With r2SCAN+rVV10, we obtain for Ru5Al (No. 187) a near-Fermi-level density of states (DOS, window half-width ≈ 0.2 eV) of 0.700 states/eV per atom.
With r2SCAN, we obtain for Ti4Si2CN (No. 164) an incompressibility of 182 GPa.